* titanium diboride (TiB2) (P6/mmm, hexagonal), chlorine hopping between interstitial positions, at the energy maximum along the (001) in-plane migration path, 4 B and 2 Ti around Cl: r2SCAN meta-GGA minimum Cl-B distance 1.84 Å, minimum Cl-Ti distance 2.05 Å, separation of the chlorine atom from the closest ideal Cl-neighboring boron lattice site 1.50 Å, jump length λ of the chlorine atom 1.75 Å